{"compound": "β-gallium oxide", "space_group": "C2/m", "system": "Mn at the Ga position (Mn_Ga), charge -1, spin 5/2, on the Ga site with 6 O at a mean 2.00 Å, about Cs symmetry, nucleus: Ga with 4 O at 1.80 to 1.87 Å, 3.27 Å from the atom with the most spin, mean of 2 alike", "method": "DD-PBE0 on HSE06 geometries", "quadrupole coupling eQVzz/h of ⁶⁹Ga [MHz]": -19.9, "net spin on the atom (in its Voronoi cell) [electrons]": 0.004}
{"compound": "GaN (gallium nitride)", "system": "Be at the Ga position complexed with a vacancy on the Ga sublattice (Be_Ga–V_Ga), charge -1, spin 3/2, about C1 symmetry, nucleus: Ga with 4 N at 1.92 to 1.95 Å, 5.23 Å from the atom with the most spin", "method": "r2SCAN on HSE06 geometries", "quadrupole coupling eQVzz/h of ⁶⁹Ga [MHz]": 9.37, "net spin on the atom (in its Voronoi cell) [electrons]": -0.007}
{"compound": "InGaZnO4 (IGZO)", "space_group": "P2/m", "system": "Li at the Zn position complexed with W at the In position (Li_Zn–W_In), Ga and Zn ordered in rows, charge +1, spin 1/2, on the In site with 6 O at a mean 2.19 Å, about C1 symmetry, nucleus: Ga with 5 O at 1.84 to 2.11 Å, 3.6 Å from the atom with the most spin", "method": "hybrid DFT (HSE06)", "remark": "sensitive to the k-mesh", "quadrupole coupling eQVzz/h of ⁶⁹Ga [MHz]": 25.0, "field-gradient asymmetry η": 0.57, "net spin on the atom (in its Voronoi cell) [electrons]": 0.003, "net s spin on the atom (in its PAW sphere) [electrons]": 0.001, "net p spin on the atom (in its PAW sphere) [electrons]": 0.002}